Crystal	System	Theory	Remark	Result
Ir(CH2CHCH2)(CO)(ads) → Ir(CO)(ads) + CH2CHCH2(ads) on IrSi(011) with Si termination, axes b < a < c	-	rev-vdW-DF2	this method missed its lab check	activation energy from the adsorbed reactant 0.45 eV
*SiFI3 → *SiI3 + *F on CoSi2(111) (Si-terminated)	-	optB88-vdW//rev-vdW-DF2	the same calculation in rev-vdW-DF2 missed its lab check; a lower path, on which other bonds change too, may exist; only an estimate, as no saddle converged; further bonds break past the saddle	activation energy from the adsorbed reactant 1.30 eV; transition-state level on the energy profile, with the gas-phase reactant as zero 0.50 eV
elementary step CH2CNHC* → CH2CNC* + H* at the Co/Si-terminated (100) surface of CoSi	-	optB88-vdW//rev-vdW-DF2	the same calculation in rev-vdW-DF2 missed its lab check	activation energy from the adsorbed reactant 1.40 eV
reaction H2* → 2 H* on Si-terminated C49-TiSi2(021) (axes a < c < b)	-	rev-vdW-DF2	this method missed its lab check; DFT didn't follow the whole path	activation energy from the adsorbed reactant 0.18 eV; transition-state level on the energy profile, with the gas-phase reactant as zero 0.13 eV
formation of cyclo[CH2CH2CH2CH2CH]* and H* from cyclo[CH2CH2CH2CH2CH2]* on the Mo(111) facet	-	optB88-vdW//rev-vdW-DF2	the same calculation in rev-vdW-DF2 missed its lab check	activation energy from the adsorbed reactant 0.44 eV; transition-state level on the energy profile, with the gas-phase reactant as zero -0.18 eV
reaction Al(CH3CH(CH2)CH3)2(CH2CHCH2)* → Al(CH3CH(CH2)CH3)(CH2CHCH2)* + CH3CH(CH2)CH3* on Al/Co-terminated CoAl(110)	-	rev-vdW-DF2	this method missed its lab check; a bond is so stretched that an adsorbate may be little more than its pieces; the program warned about an electronic state	activation energy from the adsorbed reactant 0.36 eV
Al(C2H5)2* fragmentation step giving Al(C2H5)* + C2H5* on an IrAl(110) slab with an Al/Ir mixed termination	-	rev-vdW-DF2	this method missed its lab check	activation energy from the adsorbed reactant 0.36 eV
reaction Ru(tmm)(CO)3* → Ru(CH2C(CH)CH2)(CO)3* + H* on Ru(0001) precovered with 3.8 NH per nm²	1.59 nm² cell, tmm: trimethylenemethane	optB88-vdW//rev-vdW-DF2	the same calculation in rev-vdW-DF2 missed its lab check on clean surfaces' barriers; an adsorbed state may be short-lived	activation energy from the adsorbed reactant 0.47 eV
the reaction MoNBr3* → MoNBr2* + Br* on Mo/N-terminated β-Mo2N(001)	-	rev-vdW-DF2	this method missed its lab check; the barrier may be far too high, as the path may not begin at the reactant's lowest pose	activation energy from the adsorbed reactant 0.33 eV
reaction Hf(N(CH3)2)2* → Hf(CH3NCH2)(N(CH3)2)* + H* on Hf/N-terminated HfN(100)	-	optB88-vdW//rev-vdW-DF2	the same calculation in rev-vdW-DF2 missed its lab check; the program warned about an electronic state; the barrier may be too low, as DFT didn't follow the whole path	activation energy from the adsorbed reactant 0.64 eV
decomposition of adsorbed SiHN(C(CH3)(NCH3))(CH3) to adsorbed N,N'-dimethylacetamidinate and adsorbed SiH over Ni(111)	Me-amd: N,N'-dimethylacetamidinate	rev-vdW-DF2	this method missed its lab check	activation energy from the adsorbed reactant 0.21 eV
SiICH2CHCH2* -> SiCH2CHCH2* + I* on δ-Ni2Si(100) with Ni termination, in the b < a < c setting	-	rev-vdW-DF2	this method missed its lab check	activation energy from the adsorbed reactant 0.06 eV